{"compound": "P21/c monoclinic phase of ZrO2 with Y dopants at 6.25% of cation sites and charge-neutralizing O vacancies at 1.56% of sites", "system": "in-plane cell vectors of the polar phase's (001) plane scaled by +2% biaxial strain, own orientation of lowest energy, one special quasi-random Zr30Y2O63 cell", "method": "DFT-LDA", "remark": "not checked against measurements", "energy relative to the polar orthorhombic Pca2_1 film [meV per formula unit]": -61.9}
{"compound": "HfO2 with the antipolar Pbca structure", "system": "+1% biaxial strain relative to the polar phase's (101) plane, lowest-energy orientation for this phase", "method": "DFT-LDA", "remark": "not checked against measurements", "energy relative to the polar orthorhombic Pca2_1 film [meV per formula unit]": -15.5}
{"compound": "tetragonal (P42/nmc) ZrO2 with Sr on 3.12% of the cation sites and compensating vacancies on 1.56% of the O sites", "system": "clamped to the polar phase's (111) plane at -2% biaxial strain, in its own lowest orientation, one quasi-random Zr31SrO63 cell", "method": "r²SCAN", "remark": "the same calculation in r2SCAN+rVV10 missed its lab check; the tetragonal cell has distorted in this method", "energy relative to the polar orthorhombic Pca2_1 film [meV per formula unit]": -4.8}
{"compound": "monoclinic (P21/c) HfO2 with Ca on 3.12% of the cation sites and compensating vacancies on 1.56% of the O sites", "system": "clamped to the polar phase's (111) plane at +1% biaxial strain, in its own lowest orientation, one quasi-random Hf31CaO63 cell", "method": "GGA-PBEsol", "remark": "not checked against measurements", "energy relative to the polar orthorhombic Pca2_1 film [meV per formula unit]": 22.3}
{"compound": "P21/c monoclinic phase of ZrO2 with Gd dopants at 6.25% of cation sites and charge-neutralizing O vacancies at 1.56% of sites", "system": "in-plane cell vectors of the polar phase's (111) plane scaled by +2% biaxial strain, own orientation of lowest energy, one special quasi-random Zr30Gd2O63 cell", "method": "r²SCAN+rVV10", "remark": "not checked against measurements", "energy relative to the polar orthorhombic Pca2_1 film [meV per formula unit]": -0.2}
{"compound": "polar orthorhombic (Pca21) ZrO2 with Mg on 3.12% of the cation sites and compensating vacancies on 1.56% of the O sites", "system": "in-plane cell vectors of the polar phase's (111) plane scaled by 0% biaxial strain, own orientation of lowest energy, one special quasi-random Zr31MgO63 cell", "method": "r²SCAN", "remark": "not checked against measurements", "energy relative to the polar orthorhombic Pca2_1 film [meV per formula unit]": 0.0}
{"compound": "cerium-doped o-Hf0.5Zr0.5O2 (Pbcn), dopant content 6.25% of cation sites", "system": "in-plane cell vectors of the polar phase's (111) plane scaled by +2% biaxial strain, own orientation of lowest energy, one special quasi-random Hf15Zr15Ce2O64 cell", "method": "GGA-PBEsol", "remark": "not checked against measurements", "energy relative to the polar orthorhombic Pca2_1 film [meV per formula unit]": 59.2}
{"compound": "polar orthorhombic (Pca21) Hf0.5Zr0.5O2 with Ge on 6.25% of the cation sites", "system": "clamped to the polar phase's (001) plane at -2% biaxial strain, in its own lowest orientation, one quasi-random Hf15Zr15Ge2O64 cell", "method": "DFT-LDA", "remark": "not checked against measurements", "energy relative to the polar orthorhombic Pca2_1 film [meV per formula unit]": -14.3}
{"compound": "magnesium-doped tetragonal HfO2 (space group P42/nmc) with Mg on 3.12% of its cation sites and compensating vacancies on 1.56% of its O sites", "system": "in-plane cell vectors of the polar phase's (001) plane scaled by -2% biaxial strain, own orientation of lowest energy, one special quasi-random Hf31MgO63 cell", "method": "r²SCAN", "remark": "the same calculation in r2SCAN+rVV10 missed its lab check; the tetragonal cell has distorted in this method", "energy relative to the polar orthorhombic Pca2_1 film [meV per formula unit]": 46.2}
{"compound": "Pca2₁ ZrO2 with 6.25% Ge on the cation sites", "system": "in-plane cell vectors of the polar phase's (111) plane scaled by 0% biaxial strain, own orientation of lowest energy, one special quasi-random Zr30Ge2O64 cell", "method": "DFT-LDA", "remark": "not checked against measurements", "energy relative to the polar orthorhombic Pca2_1 film [meV per formula unit]": 0.0}
{"compound": "antipolar o-Hf0.5Zr0.5O2 (Pbca) with Ti substituted at 6.25% of the cation sites", "system": "in-plane cell vectors of the polar phase's (001) plane scaled by +3% biaxial strain, own orientation of lowest energy, one special quasi-random Hf15Zr15Ti2O64 cell", "method": "HSE06 on r²SCAN+rVV10 geometries", "remark": "not checked against measurements", "energy relative to the polar orthorhombic Pca2_1 film [meV per formula unit]": 11.4}
{"compound": "polar orthorhombic (Pca21) HfO2 with Ce on 6.25% of the cation sites", "system": "clamped to the polar phase's (001) plane at -3% biaxial strain, in its own lowest orientation, one quasi-random Hf30Ce2O64 cell", "method": "r²SCAN+rVV10", "remark": "not checked against measurements", "energy relative to the polar orthorhombic Pca2_1 film [meV per formula unit]": -64.7}
{"compound": "non-polar orthorhombic (Pbcn) HfO2 with Si on 6.25% of the cation sites", "system": "clamped to the polar phase's (001) plane at -2% biaxial strain, in its own lowest orientation, one quasi-random Hf30Si2O64 cell", "method": "HSE06 on r²SCAN+rVV10 geometries", "remark": "not checked against measurements", "energy relative to the polar orthorhombic Pca2_1 film [meV per formula unit]": -68.9}
{"compound": "antipolar o-ZrO2 (Pbca) with Ti substituted at 6.25% of the cation sites", "system": "in-plane cell vectors of the polar phase's (001) plane scaled by -3% biaxial strain, own orientation of lowest energy, one special quasi-random Zr30Ti2O64 cell", "method": "HSE06 on r²SCAN+rVV10 geometries", "remark": "not checked against measurements", "energy relative to the polar orthorhombic Pca2_1 film [meV per formula unit]": -68.3}
{"compound": "o-Hf0.5Zr0.5O2 (Pbcn)", "system": "in-plane cell vectors of the polar phase's (001) plane scaled by 0% biaxial strain, own orientation of lowest energy, one special quasi-random Hf16Zr16O64 cell", "method": "r²SCAN+rVV10", "remark": "not checked against measurements", "energy relative to the polar orthorhombic Pca2_1 film [meV per formula unit]": 102.7}
{"compound": "Y-substituted Pbca Hf0.5Zr0.5O2 (antipolar orthorhombic), Y/(all cations) = 6.25%, compensating O vacancy site fraction = 1.56%", "system": "in-plane cell vectors of the polar phase's (001) plane scaled by -3% biaxial strain, own orientation of lowest energy, one special quasi-random Hf15Zr15Y2O63 cell", "method": "HSE06 on r²SCAN+rVV10 geometries", "remark": "not checked against measurements", "energy relative to the polar orthorhombic Pca2_1 film [meV per formula unit]": -81.3}
{"compound": "Ca-substituted Pbca Hf0.5Zr0.5O2 (antipolar orthorhombic), Ca/(all cations) = 3.12%, compensating O vacancy site fraction = 1.56%", "system": "in-plane cell vectors of the polar phase's (001) plane scaled by -3% biaxial strain, own orientation of lowest energy, one special quasi-random Zr16Hf15CaO63 cell", "method": "r²SCAN+rVV10", "remark": "not checked against measurements", "energy relative to the polar orthorhombic Pca2_1 film [meV per formula unit]": -88.7}
{"compound": "polar orthorhombic (Pca21) Hf0.5Zr0.5O2 with Sc on 6.25% of the cation sites and compensating vacancies on 1.56% of the O sites", "system": "clamped to the polar phase's (111) plane at +1% biaxial strain, in its own lowest orientation, one quasi-random Hf15Zr15Sc2O63 cell", "method": "r²SCAN", "remark": "not checked against measurements", "energy relative to the polar orthorhombic Pca2_1 film [meV per formula unit]": 0.0}
{"compound": "antipolar orthorhombic (Pbca) ZrO2", "system": "clamped to the polar phase's (111) plane at -3% biaxial strain, in its own lowest orientation", "method": "DFT-LDA", "remark": "not checked against measurements", "energy relative to the polar orthorhombic Pca2_1 film [meV per formula unit]": -21.9}
{"compound": "Pca2₁ ZrO2 with 6.25% Ce on the cation sites", "system": "in-plane cell vectors of the polar phase's (111) plane scaled by +2% biaxial strain, own orientation of lowest energy, one special quasi-random Zr30Ce2O64 cell", "method": "HSE06 on r²SCAN+rVV10 geometries", "remark": "not checked against measurements", "energy relative to the polar orthorhombic Pca2_1 film [meV per formula unit]": 0.0}
{"compound": "Ca-substituted Pbca ZrO2 (antipolar orthorhombic), Ca/(all cations) = 3.12%, compensating O vacancy site fraction = 1.56%", "system": "in-plane cell vectors of the polar phase's (001) plane scaled by +1% biaxial strain, own orientation of lowest energy, one special quasi-random Zr31CaO63 cell", "method": "r²SCAN+rVV10", "remark": "not checked against measurements", "energy relative to the polar orthorhombic Pca2_1 film [meV per formula unit]": -16.0}
{"compound": "gallium-doped tetragonal Hf0.5Zr0.5O2 (space group P42/nmc) with Ga on 6.25% of its cation sites and compensating vacancies on 1.56% of its O sites", "system": "in-plane cell vectors of the polar phase's (111) plane scaled by 0% biaxial strain, own orientation of lowest energy, one special quasi-random Hf15Zr15Ga2O63 cell", "method": "r²SCAN", "remark": "the same calculation in r2SCAN+rVV10 missed its lab check; the tetragonal cell is distorted, and is tetragonal only on average", "energy relative to the polar orthorhombic Pca2_1 film [meV per formula unit]": 15.7}
{"compound": "Ba-substituted Pbca HfO2 (antipolar orthorhombic), Ba/(all cations) = 3.12%, compensating O vacancy site fraction = 1.56%", "system": "in-plane cell vectors of the polar phase's (111) plane scaled by -3% biaxial strain, own orientation of lowest energy, one special quasi-random Hf31BaO63 cell", "method": "HSE06 on r²SCAN+rVV10 geometries", "remark": "not checked against measurements", "energy relative to the polar orthorhombic Pca2_1 film [meV per formula unit]": -36.9}
{"compound": "Pca2₁ HfO2 with 6.25% Ti on the cation sites", "system": "in-plane cell vectors of the polar phase's (111) plane scaled by +2% biaxial strain, own orientation of lowest energy, one special quasi-random Hf30Ti2O64 cell", "method": "r²SCAN+rVV10", "remark": "not checked against measurements", "energy relative to the polar orthorhombic Pca2_1 film [meV per formula unit]": 0.0}
{"compound": "antipolar orthorhombic (Pbca) Hf0.5Zr0.5O2 with La on 6.25% of the cation sites and compensating vacancies on 1.56% of the O sites", "system": "clamped to the polar phase's (111) plane at +2% biaxial strain, in its own lowest orientation, one quasi-random Hf15Zr15La2O63 cell", "method": "r²SCAN", "remark": "not checked against measurements", "energy relative to the polar orthorhombic Pca2_1 film [meV per formula unit]": -8.9}
{"compound": "ZrO2 in the tetragonal P42/nmc phase with 6.25% silicon substitution on the cation sublattice", "system": "in-plane cell vectors of the polar phase's (001) plane scaled by -1% biaxial strain, own orientation of lowest energy, one special quasi-random Zr30Si2O64 cell", "method": "DFT-LDA", "remark": "the same calculation in r2SCAN+rVV10 missed its lab check; the tetragonal cell is distorted, and is tetragonal only on average", "energy relative to the polar orthorhombic Pca2_1 film [meV per formula unit]": -48.6}
{"compound": "ferroelectric Pca21-phase HfO2 with uncompensated V_O (1.56% of O sites)", "system": "sharing the in-plane lattice of the polar phase's (111) film at +2% biaxial strain, in the orientation where its own energy is lowest, Hf32O63 computational cell", "method": "HSE06 on r²SCAN+rVV10 geometries", "remark": "not checked against measurements", "energy relative to the polar orthorhombic Pca2_1 film [meV per formula unit]": -0.1}
{"compound": "Sr-substituted Pbca HfO2 (antipolar orthorhombic), Sr/(all cations) = 3.12%, compensating O vacancy site fraction = 1.56%", "system": "in-plane cell vectors of the polar phase's (111) plane scaled by -1% biaxial strain, own orientation of lowest energy, one special quasi-random Hf31SrO63 cell", "method": "HSE06 on r²SCAN+rVV10 geometries", "remark": "not checked against measurements", "energy relative to the polar orthorhombic Pca2_1 film [meV per formula unit]": -19.1}
{"compound": "polar orthorhombic (Pca21) ZrO2 with Ba on 3.12% of the cation sites and compensating vacancies on 1.56% of the O sites", "system": "clamped to the polar phase's (111) plane at -3% biaxial strain, in its own lowest orientation, one quasi-random Zr31BaO63 cell", "method": "r²SCAN+rVV10", "remark": "not checked against measurements", "energy relative to the polar orthorhombic Pca2_1 film [meV per formula unit]": 0.0}
{"compound": "P21/c monoclinic phase of Hf0.5Zr0.5O2 with Gd dopants at 6.25% of cation sites and charge-neutralizing O vacancies at 1.56% of sites", "system": "in-plane cell vectors of the polar phase's (001) plane scaled by 0% biaxial strain, own orientation of lowest energy, one special quasi-random Hf15Zr15Gd2O63 cell", "method": "r²SCAN", "remark": "not checked against measurements", "energy relative to the polar orthorhombic Pca2_1 film [meV per formula unit]": -31.8}
{"compound": "antipolar orthorhombic (Pbca) ZrO2 with Sc on 6.25% of the cation sites and compensating vacancies on 1.56% of the O sites", "system": "clamped to the polar phase's (111) plane at +1% biaxial strain, in its own lowest orientation, one quasi-random Zr30Sc2O63 cell", "method": "r²SCAN+rVV10", "remark": "not checked against measurements", "energy relative to the polar orthorhombic Pca2_1 film [meV per formula unit]": -6.5}
{"compound": "polar orthorhombic (Pca21) Hf0.5Zr0.5O2 with Mg on 3.12% of the cation sites and compensating vacancies on 1.56% of the O sites", "system": "in-plane cell vectors of the polar phase's (111) plane scaled by +3% biaxial strain, own orientation of lowest energy, one special quasi-random Zr16Hf15MgO63 cell", "method": "DFT-LDA", "remark": "not checked against measurements", "energy relative to the polar orthorhombic Pca2_1 film [meV per formula unit]": 0.0}